Simulation summary

Task: estimate the PBEsol ΔSCF on HSE06 geometries result for a Si atom (bonded to 3 O at 1.63 to 1.65 Å and 1 Si at 2.39 Å; 1.8 Å from the defect's centre; 0.1 Å into the amorphous SiO2 from the interface) at a Si vacancy (charge 0; 0.6 Å into the Si from the interface) in a stack of (001)Si/SiO₂ structure (model no. 3) (remark: atoms' shifts narrowly missed their lab check; one small model of the interface; includes a wider rearrangement of the stack; atoms move off their sites; the frozen core made Si's shifts 12% too large in test molecules; includes this model's interface dipole).
Answer: Si 2p XPS chemical shift from the mean binding energy inside the defect-free silicon 2.72 eV, initial-state term of the Si 2p XPS chemical shift, measured from the mean peak position within the Si layer of the defect-free model 1.61 eV and final-state component of the Si 2p CLS (vs. defect-free Si interior average) 1.11 eV